Simulation summary

According to r2SCAN meta-GGA, Ba2Pd4Zn3In (P-4m2) has a main component Vzz of the EFG tensor at Ba of 1.40 ×10²¹ V/m², a ηQ(Ba) of 0.21, a Ba quadrupolar coupling constant CQ (absolute value) of 8.00 MHz, a highest Ba NQR frequency of 4.03 MHz, a main component Vzz of the EFG tensor at In of -1.46 ×10²¹ V/m² and a ηQ(In) of 0.00. According to r²SCAN+rVV10, CsCdInBr4 (P21/m) has an indium 5p occupation number per atom of 0.9, a bromine 4p occupation number per atom of 5.6 and an occupied Br 4p band center relative to the valence band maximum of -2.18 eV. At the r2SCAN meta-GGA level, CoNi4Cu (P4/mmm) shows a net magnetic moment μ of 0.73 μB per atom. At the r2SCAN meta-GGA level, Hf4CoCu3 (Pmm2) shows a DOS(EF) of 0.72 per eV per atom. At the r²SCAN+rVV10 level, AgSn4Se8 (R-3m) shows a V/N of 25.9 Å^3/atom. According to r2SCAN meta-GGA, Ba5GaRu2O11 (Pnma) has a V/N of 16.2 Å^3/atom. At the r2SCAN meta-GGA level, NiAsSe (P21/c) shows an As quadrupolar coupling constant CQ (absolute value) of 147 MHz, a highest As NQR frequency of 74.5 MHz, a main component Vzz of the EFG tensor at Se of 13.4 ×10²¹ V/m² and a ηQ(Se) of 0.67. At the r2SCAN meta-GGA level, V2NiRh5 (I4/mmm) (remark: metallic, and in good metals electrons carry most of the heat) shows a B/G of 1.75, a speed of longitudinal sound waves of 6.62 km s⁻¹, a speed of sound (transverse waves) of 3.77 km s⁻¹, a Debye-averaged speed of sound of 4.19 km s⁻¹, a Debye temperature θD of 529 K and a minimum phonon thermal conductivity of 1.4 W/m·K. According to r2SCAN meta-GGA, Ba2AgAu3 (Fmmm) has a theoretical energy gap of 0.00 eV. At the r2SCAN meta-GGA level, La5MgIn6 (Immm) shows an elastic constant C44 of 34.8 GPa, an elastic constant C55 of 5.1 GPa and an elastic constant C66 of 36.5 GPa. At the r2SCAN meta-GGA level, Sr3Sc2MoO9 (C2/m) shows an average QTAIM atomic volume of Sr of 16.3 Å3, an average QTAIM atomic volume of Sc of 8.1 Å3, an average QTAIM atomic volume of Mo of 8.3 Å3 and an average QTAIM atomic volume of O of 13.5 Å3. At the r2SCAN meta-GGA level, CaAu6In5 (C2/m) shows an average QTAIM atomic volume of Ca of 14.4 Å3, an average QTAIM atomic volume of Au of 26.5 Å3 and an average QTAIM atomic volume of In of 19.1 Å3. According to r²SCAN+rVV10, PbTe3 (Im-3m) has a Pb-6s N(EF) per eV per Pb atom of 0.015, a Pb-6p N(EF) per eV per Pb atom of 0.12, a Te-5s N(EF) per eV per Te atom of 0.026 and a Te-5p N(EF) per eV per Te atom of 0.39. At the r2SCAN meta-GGA level, Na2PdF4 (P21/c) shows a ∂Eg/∂p of -10.1 meV/GPa, a theoretical slope of Eg versus the natural logarithm of volume of 0.42 eV, a theoretical aV (lowest direct gap) of 0.44 eV and an inverse volume compressibility of 41.4 GPa. At the r2SCAN meta-GGA level, Sc2TiRh5Si2 (P4/mbm) shows an average QTAIM atomic volume of Sc of 10.3 Å3, an average QTAIM atomic volume of Ti of 10.1 Å3, an average QTAIM atomic volume of Rh of 19.8 Å3 and an average QTAIM atomic volume of Si of 10.8 Å3. At the r²SCAN+U level, Na3MoF7 (Cm) shows an average QTAIM atomic volume of Na of 8.4 Å3, an average QTAIM atomic volume of Mo of 10.5 Å3 and an average QTAIM atomic volume of F of 15.2 Å3.